First-principles data

| Formula | System | Method | avg. d(Zr–O_carboxyl) [angstrom] | ⟨r(Zr–N_amine)⟩ [angstrom] | Mean coordination bond length ⟨Zr–N(ring)⟩ [angstrom] | Average Zr–O(hydroxide) bond length [angstrom] | Zr–water bond distance (avg.) [angstrom] | Number of solute–outer water hydrogen bonds with the solute as donor |
|---|---|---|---|---|---|---|---|---|
| [Zr(C6H8N3O2)(OH)3(H2O)] species in an aqueous medium | capped octahedral, singlet, ligand bound by 1 amine N, 1 carboxyl O and 1 ring N, protonated at ring N; ligand, in any protonation state: L-histidinate | B3LYP-D4/C-PCM with 12 explicit outer waters | 2.255 | 2.368 | 2.387 | 2.057 | 2.362 | 6 |